With r2SCAN on r2SCAN+rVV10 geometries, we obtain for one H2O molecule in non-crystalline TiSi₂O₆ (at one cell's bottleneck, in a ring of 1 Ti, 5 Si and 6 O atoms, centred 1.7 Å from the nearest atom of the undisturbed glass, closest contact H to O 1.68 Å) (remark: not checked against measurements; a learned potential made the glass) a barrier to permeation (highest point of the easiest path through the glass, relative to the free gas) of 0.47 eV and a barrier to diffusion (highest point of the easiest path through the glass, relative to the lowest site) of 1.13 eV. With rev-vdW-DF2 on r2SCAN+rVV10 geometries, we obtain for one He atom in amorphous Y2Si2O7 (remark: not checked against measurements; a learned potential made the glass) a barrier to permeation (highest point of the easiest path through the glass, relative to the free gas, median over 5 cells) of 1.32 eV and a barrier to diffusion (highest point of the easiest path through the glass, relative to the lowest site, median over 5 cells) of 1.25 eV. Calculations on one Ar atom in non-crystalline Ga₂O₃ (at one cell's bottleneck, in a ring of 5 Ga and 5 O atoms, centred 1.12 Å from the nearest atom of the undisturbed glass, closest contact Ar to O 2.57 Å) with rev-vdW-DF2 on r2SCAN+rVV10 geometries (remark: not checked against measurements; a learned potential made the glass; bonds of the glass change; a lower path may be missing) yield a barrier to permeation (highest point of the easiest path through the glass, relative to the free gas) of 4.16 eV and a barrier to diffusion (highest point of the easiest path through the glass, relative to the lowest site) of 2.57 eV. Calculations on one triplet O2 molecule in non-crystalline Sc₂O₃ (one amorphous cell, at the diffusion path's bottleneck, nearest atom 1.57 Å from its center in the gas-free matrix, minimum penetrant–matrix distance O–Sc 2.22 Å) with r2SCAN on r2SCAN+rVV10 geometries (remark: not checked against measurements; a learned potential made the glass; bonds of the glass change; the search can miss sites where the gas takes an electron or reacts; for the intact gas, which may also react with the glass; what the saddle joins is unconfirmed; the gas is partly an ion, which semilocal DFT favours; some of the gas's spin passes to the glass; a lower path may be missing; the top is approximate, as no saddle converged) yield a barrier to permeation (highest point of the easiest path through the glass, relative to the free gas) of 3.83 eV and a barrier to diffusion (highest point of the easiest path through the glass, relative to the lowest site) of 1.76 eV. With rev-vdW-DF2 on r2SCAN+rVV10 geometries, we obtain for one CO molecule in amorphous GeSe2 (at one cell's bottleneck, centred 2.44 Å from the nearest atom of the undisturbed glass, closest contact O to Se 2.87 Å) (remark: not checked against measurements; a learned potential made the glass; what the saddle joins is unconfirmed; the top is approximate, as no saddle converged) a barrier to permeation (highest point of the easiest path through the glass, relative to the free gas) of 0.28 eV and a barrier to diffusion (highest point of the easiest path through the glass, relative to the lowest site) of 0.53 eV. Calculations on one CO2 molecule in hydrogenated amorphous carbon (a-C:H) with 36% H (modelled as C96H54) (at one cell's bottleneck, in a ring of 23 C atoms, centred 1.52 Å from the nearest atom of the undisturbed glass, closest contact O to H 1.83 Å) with r2SCAN+rVV10 (remark: not checked against measurements; the glass is a bond-switching model; for the intact gas, which may also react with the glass) yield a barrier to permeation (highest point of the easiest path through the glass, relative to the free gas) of 1.97 eV, a barrier to diffusion (highest point of the easiest path through the glass, relative to the lowest site) of 1.90 eV and a zero-point correction to the barrier to permeation of 0.04 eV. Calculations on one He atom in glassy SiO_x at x = 1.5 (Si₄₄O₆₆ structural model) (at one cell's bottleneck, in a ring of 7 Si and 5 O atoms, centred 2.28 Å from the nearest atom of the undisturbed glass, closest contact He to O 2.38 Å) with r2SCAN on r2SCAN+rVV10 geometries (remark: not checked against measurements; the glass is a bond-switching model) yield a barrier to permeation (highest point of the easiest path through the glass, relative to the free gas) of 0.22 eV and a barrier to diffusion (highest point of the easiest path through the glass, relative to the lowest site) of 0.22 eV. With rev-vdW-DF2 on r2SCAN+rVV10 geometries, we obtain for one Ar atom in amorphous SnO2 (at one cell's bottleneck, in a ring of 5 Sn and 5 O atoms, centred 1.63 Å from the nearest atom of the undisturbed glass, closest contact Ar to O 2.40 Å) (remark: not checked against measurements; a learned potential made the glass; bonds of the glass change) a barrier to permeation (highest point of the easiest path through the glass, relative to the free gas) of 4.52 eV and a barrier to diffusion (highest point of the easiest path through the glass, relative to the lowest site) of 4.28 eV.